Computed values

GGA-PBEsol gives TeSO4 [Ima2] a mh* (harmonic average over directions) of 2.793 m_0.

r2SCAN+D3(BJ)+SOC predicts that Cu2CdSnSe2S2 [Fmm2] has a volume per atom of 22.4 Å³ per atom.